Relaxed structures from a DFT study of an ordered monolayer of the thiol C4H10S (R-SH → RS* + H*, R = butyl, H* on a surface anion) on bare monoclinic ZrO2(001)

They can include metastable forms, forms that only their symmetry keeps from distorting, and reference structures, such as a clean host or a free molecule. Many lattices were held, and may come from another functional. Learned potentials proposed many of the starting structures, and made any amorphous part.

A slab (4 C, 10 H, 16 O, 1 S and 8 Zr atoms), relaxed in rev-vdW-DF2 with the first 6 atoms held:
39
Lattice="5.1277 0 0 0 5.2321 0 0 0 36" pbc="T T F"
O 4.068 3.734 1
O 1.314 1.067 1.239
Zr 2.827 5.001 1.897
Zr 0.121 2.426 2.085
O 1.55 3.726 2.686
O 3.697 1.302 2.989
O 3.977 3.989 3.593
O 0.913 1.596 4.018
Zr 2.526 2.816 4.499
Zr 4.815 0.204 4.843
O 1.284 4.201 5.319
O 3.244 1.289 5.767
O 3.671 3.853 6.201
O 0.461 0.936 6.775
Zr 2.128 4.974 7.15
Zr 4.411 2.403 7.541
O 0.931 3.548 7.964
O 2.836 1.291 8.429
O 3.276 3.952 8.853
O 5.113 1.768 9.563
Zr 1.767 2.748 9.889
Zr 3.922 0.192 10.129
O 0.647 4.467 10.599
O 2.402 1.184 10.977
H 1.264 5.181 10.956
H 4.995 2.342 11.931
S 3.105 3.865 12.088
C 4.289 2.633 12.728
H 3.697 1.741 12.994
H 0.565 4.009 13.625
H 1.513 1.681 13.728
C 5.069 3.15 13.93
C 0.834 2.053 14.518
H 4.366 3.516 14.699
H 0.207 1.191 14.816
H 2.24 3.433 15.443
C 1.643 2.547 15.716
H 2.333 1.773 16.088
H 0.982 2.837 16.549

A slab (4 C, 10 H, 16 O, 1 S and 8 Zr atoms), relaxed in rev-vdW-DF2 with the first 6 atoms held:
39
Lattice="5.1277 0 0 0 5.2321 0 0 0 36" pbc="T T F"
O 4.068 3.734 1
O 1.314 1.067 1.239
Zr 2.827 5.001 1.897
Zr 0.121 2.426 2.085
O 1.55 3.726 2.686
O 3.697 1.302 2.989
O 3.975 3.99 3.596
O 0.909 1.607 4.017
Zr 2.518 2.831 4.503
Zr 4.814 0.213 4.84
O 1.296 4.235 5.293
O 3.234 1.299 5.79
O 3.664 3.858 6.21
O 0.457 0.944 6.752
Zr 2.131 5.001 7.15
Zr 4.362 2.368 7.543
O 0.924 3.536 7.89
O 2.831 1.251 8.48
O 3.282 3.942 8.886
O 0.066 1.675 9.476
Zr 1.646 2.894 9.804
Zr 4.028 0.156 10.181
O 0.604 4.376 10.543
O 2.751 1.617 11.096
H 3.043 2.175 11.873
S 3.436 4.204 12.403
H 1.367 0.194 12.543
C 2.008 4.936 13.287
H 1.426 4.101 13.711
H 3.093 1.456 13.968
H 0.635 1.887 14.244
C 2.424 0.679 14.383
C 1.206 1.349 15.026
H 3.016 0.151 15.154
H 0.523 0.571 15.415
H 2.281 3.091 15.781
C 1.589 2.314 16.147
H 0.704 2.82 16.566
H 2.094 1.782 16.97

A slab (4 C, 10 H, 16 O, 1 S and 8 Zr atoms), relaxed in rev-vdW-DF2 with the first 6 atoms held:
39
Lattice="5.1277 0 0 0 5.2321 0 0 0 36" pbc="T T F"
O 4.068 3.734 1
O 1.314 1.067 1.239
Zr 2.827 5.001 1.897
Zr 0.121 2.426 2.085
O 1.55 3.726 2.686
O 3.697 1.302 2.989
O 3.975 3.991 3.594
O 0.911 1.599 4.019
Zr 2.522 2.821 4.5
Zr 4.81 0.209 4.843
O 1.281 4.207 5.318
O 3.24 1.294 5.767
O 3.668 3.858 6.2
O 0.455 0.939 6.777
Zr 2.124 4.98 7.15
Zr 4.407 2.411 7.543
O 0.928 3.553 7.963
O 2.831 1.298 8.429
O 3.272 3.96 8.849
O 5.106 1.78 9.571
Zr 1.766 2.754 9.89
Zr 3.919 0.198 10.126
O 0.645 4.478 10.596
O 2.404 1.193 10.98
H 1.262 5.192 10.954
H 5.013 2.386 11.999
S 3.086 3.871 12.074
C 4.291 2.687 12.776
H 3.715 1.794 13.074
H 0.458 4.194 13.624
C 5.035 3.298 13.963
H 0.681 2.572 14.284
H 3.337 4.329 14.815
C 4.141 3.652 15.152
H 3.639 2.735 15.518
H 0.286 0.003 15.94
C 4.927 4.308 16.287
H 0.592 3.641 16.665
H 4.274 4.568 17.134

A slab (8 C, 20 H, 48 O, 2 S and 24 Zr atoms), relaxed in rev-vdW-DF2 with the first 18 atoms held:
102
Lattice="-10.2553 5.2321 0 -5.1277 -5.2321 0 0 0 36" pbc="T T F"
O -11.315 -1.499 1
O -6.187 -1.498 1
O -11.315 3.734 1
O -14.069 1.067 1.239
O -8.942 1.067 1.239
O -3.814 1.067 1.239
Zr -12.556 -0.231 1.897
Zr -7.429 -0.231 1.897
Zr -2.301 -0.231 1.897
Zr -5.007 -2.806 2.085
Zr -10.134 2.426 2.085
Zr -5.007 2.426 2.085
O -8.705 -1.506 2.686
O -3.577 -1.506 2.686
O -8.705 3.726 2.686
O -6.558 -3.93 2.989
O -11.686 1.302 2.989
O -6.558 1.302 2.989
O -11.406 -1.255 3.591
O -6.292 -1.244 3.623
O -11.423 3.995 3.605
O -4.212 -3.635 3.995
O -9.315 1.571 3.979
O -4.196 1.572 3.988
Zr -7.742 -2.419 4.523
Zr -2.635 -2.389 4.508
Zr -7.738 2.824 4.499
Zr -5.462 -4.993 4.836
Zr -10.557 0.21 4.816
Zr -5.434 0.218 4.845
O -8.992 4.217 5.297
O -9.009 -1.082 5.37
O -3.893 -1.056 5.377
O -12.122 1.307 5.746
O -7.016 -3.93 5.773
O -6.992 1.299 5.768
O -11.729 -1.362 6.2
O -1.503 -1.344 6.215
O -6.607 -1.367 6.283
O -4.633 -4.198 6.722
O -9.737 1.012 6.659
O -4.593 1.044 6.713
Zr -13.282 -0.237 7.121
Zr -8.141 -0.238 7.169
Zr -3.017 -0.231 7.214
Zr -11.01 2.383 7.458
Zr -5.832 2.413 7.533
Zr -5.83 -2.825 7.625
O -9.418 3.619 7.898
O -4.252 -1.568 8.12
O -9.462 -1.488 8.112
O -12.547 1.293 8.398
O -7.362 1.277 8.411
O -7.302 -4.027 8.478
O -12.183 -1.296 8.833
O -1.814 -1.371 8.919
O -7.078 -1.253 8.983
O -10.117 1.54 9.322
O -4.956 1.611 9.435
O -4.981 -3.598 9.537
Zr -8.605 2.814 9.77
Zr -3.302 -2.522 9.963
Zr -8.675 -2.238 10.009
Zr -11.368 0.173 10.036
Zr -1.02 0.08 10.146
Zr -6.336 0.325 10.164
O -9.64 4.25 10.638
O -4.633 -0.966 10.769
O -10.036 -1.073 10.856
O -12.672 1.235 11.034
O -7.456 1.74 11.003
O -7.583 -3.8 11.057
H -4.48 -0.918 11.738
H -7.496 -3.639 12.019
S -2.076 -1.216 12.18
S -7.279 -1.104 12.188
H -10.431 2.524 12.233
H -8.776 0.732 12.632
C -11.173 2.845 12.982
C -8.387 -0.095 13.243
H -8.673 4.099 13.189
H -15.026 0.118 13.335
H -11.779 1.971 13.261
H -9.227 -0.746 13.529
H -5.85 1.081 13.466
H -7.061 2.346 13.653
C -9.425 4.516 13.883
C -6.589 1.496 14.177
C -10.473 3.449 14.199
C -7.649 0.433 14.474
H -9.983 2.617 14.742
H -13.139 0.607 14.898
H -11.23 3.863 14.89
H -7.187 -0.412 15.018
C -13.869 -0.183 15.141
H -10.251 -2.477 15.198
H -8.405 0.863 15.16
C -5.867 1.977 15.434
H -13.33 -0.985 15.671
H -14.603 0.244 15.844
H -5.339 1.148 15.932
H -6.575 2.403 16.165

A slab (8 C, 20 H, 48 O, 2 S and 24 Zr atoms), relaxed in rev-vdW-DF2 with the first 18 atoms held:
102
Lattice="-10.2553 5.2321 0 -5.1277 -5.2321 0 0 0 36" pbc="T T F"
O -11.315 -1.499 1
O -6.187 -1.498 1
O -11.315 3.734 1
O -14.069 1.067 1.239
O -8.942 1.067 1.239
O -3.814 1.067 1.239
Zr -12.556 -0.231 1.897
Zr -7.429 -0.231 1.897
Zr -2.301 -0.231 1.897
Zr -5.007 -2.806 2.085
Zr -10.134 2.426 2.085
Zr -5.007 2.426 2.085
O -8.705 -1.506 2.686
O -3.577 -1.506 2.686
O -8.705 3.726 2.686
O -6.558 -3.93 2.989
O -11.686 1.302 2.989
O -6.558 1.302 2.989
O -11.405 -1.253 3.596
O -6.288 -1.245 3.615
O -11.415 3.993 3.597
O -4.211 -3.636 4
O -9.323 1.577 3.998
O -4.201 1.578 3.994
Zr -7.738 -2.422 4.512
Zr -2.623 -2.399 4.496
Zr -7.732 2.818 4.506
Zr -5.453 -5.005 4.835
Zr -10.559 0.204 4.831
Zr -5.438 0.215 4.842
O -8.981 4.213 5.302
O -8.999 -1.076 5.365
O -3.877 -1.05 5.351
O -7.01 -3.933 5.761
O -12.126 1.305 5.751
O -6.997 1.292 5.775
O -11.723 -1.369 6.212
O -1.484 -1.349 6.199
O -6.596 -1.372 6.261
O -4.645 -4.239 6.743
O -9.762 0.985 6.707
O -4.608 1.005 6.724
Zr -13.271 -0.243 7.129
Zr -8.144 -0.261 7.175
Zr -3.013 -0.253 7.187
Zr -11.006 2.403 7.468
Zr -5.83 -2.819 7.589
Zr -5.825 2.393 7.555
O -9.387 3.596 7.915
O -4.188 -1.67 8.042
O -9.441 -1.522 8.101
O -7.329 -4.002 8.434
O -12.537 1.298 8.404
O -7.416 1.278 8.431
O -12.16 -1.309 8.856
O -1.815 -1.332 8.911
O -7.036 -1.276 8.951
O -10.161 1.626 9.396
O -5.024 1.62 9.429
O -5.048 -3.535 9.608
Zr -8.544 2.745 9.767
Zr -3.279 -2.567 9.934
Zr -8.597 -2.364 10.031
Zr -11.282 0.114 10.046
Zr -6.32 0.249 10.185
Zr -1.208 0.21 10.163
O -4.478 -0.821 10.643
O -9.515 4.395 10.682
O -9.955 -1.089 10.84
H -13.989 -0.116 10.966
H -3.874 -0.118 11.018
O -12.776 1.014 11.002
O -2.675 1.25 10.994
O -7.476 1.683 11.023
H -10.388 2.258 11.92
H -5.417 -2.73 11.978
S -2.021 -1.437 12.093
S -7.276 -1.174 12.17
C -10.988 2.672 12.748
C -6.082 -2.414 12.8
H -6.686 -3.285 13.102
H -11.521 1.829 13.217
H -9.618 4.258 13.251
H -8.437 2 13.416
H -4.642 -1.035 13.635
H -3.71 -3.388 13.668
C -10.075 3.381 13.742
C -5.248 -1.898 13.964
C -8.97 2.459 14.268
C -4.324 -2.997 14.501
H -12.606 -1.216 14.582
H -10.678 3.771 14.581
H -5.914 -1.537 14.768
H -9.424 1.626 14.835
H -4.935 -3.846 14.859
C -7.972 3.209 15.15
H -2.789 -1.661 15.273
H -7.185 2.539 15.527
C -3.412 -2.501 15.622
H -12.997 1.934 15.98
H -8.47 3.671 16.019
H -4 -2.144 16.483

A slab (8 C, 20 H, 48 O, 2 S and 24 Zr atoms), relaxed in rev-vdW-DF2 with the first 18 atoms held:
102
Lattice="-10.2553 5.2321 0 -5.1277 -5.2321 0 0 0 36" pbc="T T F"
O -11.315 -1.499 1
O -6.187 -1.498 1
O -11.315 3.734 1
O -14.069 1.067 1.239
O -8.942 1.067 1.239
O -3.814 1.067 1.239
Zr -12.556 -0.231 1.897
Zr -7.429 -0.231 1.897
Zr -2.301 -0.231 1.897
Zr -5.007 -2.806 2.085
Zr -10.134 2.426 2.085
Zr -5.007 2.426 2.085
O -8.705 -1.506 2.686
O -3.577 -1.506 2.686
O -8.705 3.726 2.686
O -6.558 -3.93 2.989
O -11.686 1.302 2.989
O -6.558 1.302 2.989
O -11.404 -1.256 3.594
O -6.289 -1.243 3.621
O -11.417 3.991 3.596
O -4.211 -3.636 3.995
O -9.316 1.572 3.985
O -4.204 1.581 4
Zr -7.741 -2.416 4.523
Zr -2.627 -2.396 4.496
Zr -7.732 2.817 4.501
Zr -5.455 -5.003 4.83
Zr -10.549 0.202 4.823
Zr -5.436 0.216 4.852
O -3.876 -1.043 5.348
O -8.982 4.213 5.288
O -8.997 -1.071 5.368
O -12.128 1.296 5.749
O -7.011 -3.932 5.77
O -7.002 1.292 5.786
O -11.723 -1.375 6.209
O -1.49 -1.358 6.199
O -6.603 -1.369 6.276
O -4.635 -4.23 6.719
O -9.747 0.998 6.678
O -4.61 1.018 6.739
Zr -13.271 -0.242 7.113
Zr -8.13 -0.229 7.18
Zr -3.008 -0.242 7.194
Zr -11.035 2.369 7.459
Zr -5.834 -2.843 7.601
Zr -5.844 2.396 7.564
O -9.406 3.59 7.886
O -4.228 -1.612 8.049
O -9.435 -1.515 8.098
O -12.547 1.267 8.399
O -7.299 -4.047 8.462
O -7.37 1.261 8.464
O -1.813 -1.374 8.911
O -12.179 -1.301 8.852
O -7.041 -1.301 8.969
O -10.14 1.561 9.34
O -4.997 -3.588 9.534
O -5 1.654 9.471
Zr -8.624 2.828 9.715
Zr -3.361 -2.435 9.995
Zr -8.704 -2.214 10.015
Zr -1.039 0.103 10.12
Zr -11.428 0.225 10.058
Zr -6.131 0.109 10.176
O -9.611 4.252 10.595
O -4.588 -0.965 10.686
O -10.022 -0.991 10.836
O -7.67 -3.821 11.013
O -12.689 1.304 11.074
O -7.421 1.725 11.102
H -2.661 1.215 11.964
H -7.599 1.562 12.05
H -5.583 -2.646 12.239
S -2.035 -1.133 12.191
S -7.366 -1.001 12.227
H -10.473 2.501 12.218
C -6.186 -2.161 13.022
C -11.003 3.079 12.993
H -9.57 4.682 13.097
H -6.79 -2.937 13.526
H -4.683 -0.703 13.525
H -11.526 2.358 13.643
H -8.42 2.496 13.709
C -10.026 3.946 13.782
H -3.748 -2.995 13.906
C -5.279 -1.479 14.038
H -12.535 -0.525 14.382
C -8.917 3.138 14.461
H -10.58 4.52 14.547
C -4.333 -2.488 14.696
H -5.891 -0.973 14.807
C -13.002 -1.193 15.125
H -4.926 -3.277 15.196
H -2.781 -1.053 15.213
H -9.353 2.445 15.203
H -7.075 3.455 15.605
C -3.387 -1.834 15.702
H -13.466 -0.558 15.897
H -2.698 -2.569 16.148
H -3.947 -1.359 16.524

A slab (8 C, 20 H, 48 O, 2 S and 24 Zr atoms), relaxed in rev-vdW-DF2 with the first 18 atoms held:
102
Lattice="-10.2553 5.2321 0 -5.1277 -5.2321 0 0 0 36" pbc="T T F"
O -11.315 -1.499 1
O -6.187 -1.498 1
O -11.315 3.734 1
O -14.069 1.067 1.239
O -8.942 1.067 1.239
O -3.814 1.067 1.239
Zr -12.556 -0.231 1.897
Zr -7.429 -0.231 1.897
Zr -2.301 -0.231 1.897
Zr -5.007 -2.806 2.085
Zr -10.134 2.426 2.085
Zr -5.007 2.426 2.085
O -8.705 -1.506 2.686
O -3.577 -1.506 2.686
O -8.705 3.726 2.686
O -6.558 -3.93 2.989
O -11.686 1.302 2.989
O -6.558 1.302 2.989
O -11.41 -1.24 3.587
O -6.289 -1.248 3.605
O -11.412 3.982 3.603
O -4.197 -3.667 3.994
O -9.323 1.576 3.983
O -4.207 1.59 4.001
Zr -7.748 -2.402 4.512
Zr -2.607 -2.426 4.501
Zr -7.731 2.814 4.496
Zr -5.441 -5.024 4.841
Zr -10.565 0.219 4.834
Zr -5.437 0.213 4.831
O -3.87 -1.062 5.324
O -8.998 -1.038 5.36
O -9.014 4.145 5.37
O -7.01 -3.943 5.759
O -12.142 1.276 5.762
O -7.003 1.284 5.751
O -11.714 -1.376 6.169
O -6.624 -1.378 6.231
O -1.478 -1.379 6.221
O -4.639 -4.237 6.722
O -4.639 0.975 6.722
O -9.738 1.06 6.706
Zr -13.24 -0.242 7.129
Zr -3.045 -0.301 7.158
Zr -8.113 -0.184 7.163
Zr -5.926 -2.882 7.521
Zr -5.787 2.439 7.544
Zr -10.957 2.436 7.585
O -4.341 -1.646 7.985
O -9.359 -1.515 8.051
O -9.416 3.742 8.148
O -7.491 -3.959 8.389
O -12.528 1.282 8.417
O -7.408 1.376 8.408
O -12.065 -1.273 8.746
O -1.933 -1.307 8.88
O -6.962 -1.246 8.954
O -10.118 1.644 9.441
O -5.138 -3.718 9.522
O -5.029 1.721 9.475
Zr -8.403 2.711 9.74
Zr -3.428 -2.579 9.804
Zr -8.652 -2.159 10.031
Zr -5.87 0 10.18
Zr -11.443 0.192 10.152
Zr -1.536 0.355 10.154
O -4.157 -0.921 10.671
O -9.872 -0.857 10.845
O -7.425 1.3 10.999
O -7.835 -3.683 11.082
O -12.613 1.565 11.057
O -12.789 -1.166 11.186
H -13.45 -0.828 11.836
S -10.464 4.182 11.846
H -7.523 1.289 11.972
H -5.674 -3.155 12.266
S -6.902 -1.062 12.273
H -10.235 1.423 12.481
H -12.282 2.945 12.863
C -5.761 -2.313 12.973
H -4.774 -1.83 13.045
C -11.261 3.191 13.179
C -10.467 1.915 13.445
H -10.252 -0.864 13.536
H -2.334 0.797 13.593
H -8.342 -2.951 13.934
H -12.207 0.721 13.863
H -9.489 2.166 13.9
H -11.3 3.834 14.072
C -7.539 -3.606 14.317
C -6.222 -2.829 14.335
C -11.224 0.92 14.329
C -10.458 -0.392 14.511
H -5.418 -3.485 14.725
H -6.3 -1.98 15.039
H -9.488 -0.224 15.006
H -11.03 -1.105 15.125
H -11.433 1.382 15.312
H -3.741 0.53 15.661
C -2.79 1.085 15.694
H -2.016 0.4 16.081
H -8.031 -3.331 16.427
